Compound  System  Theory  Remark  Result
unsupported 4-cation-layer HfO$_2$ (001) slab cleaved from the tetragonal P42/nmc phase  3.6 x 3.6 x 5.2 Å reference cell for hkl, uncovered surfaces  one-shot HSE06 on r2SCAN+rVV10 orbitals and geometries  not checked against measurements; it may have no barrier to the lower form; only metastable; the k-mesh can miss a band edge  EA (bulk band edge, mean of both faces) 2.55 eV
M-phase (P21/c) Hf$_{0.5}$Zr$_{0.5}$O$_2$ (100) film with 6 layers of metal ions and vacuum on both sides  clean slab, Hf planes alternating with Zr planes, in-plane lattice optimized, areas referred to the as-cut slab  r2SCAN+rVV10  not checked against measurements; the k-mesh can miss a band edge  EA (bulk band edge, mean of both faces) 3.58 eV
free-standing ZrO$_2$ slab (parent phase: polar orthorhombic Pca21, orientation: (111), cation layers: 5)  c is the polar axis, 3 O exchanged for 2 N, 1× per 46 Å² on each surface  r2SCAN+rVV10  not checked against measurements; it may have no barrier to the lower form; only metastable; the k-mesh can miss a band edge  depth of the bulk conduction band minimum below the vacuum level of the positive polar face 2.81 eV; electron affinity from the bulk CBM at the negative polar surface 2.64 eV